1. Cs$_{2}$NaInBi$_{2}$ (Ibam): QSGW least direct gap by QSGW 1.19 eV